First-principles data

HfTiTa₂Si₂ in Fmm2, no. 42 was studied in PET-OMAD-S (machine-learned potential), where its average volume per atom equals 16.9 A^3/atom.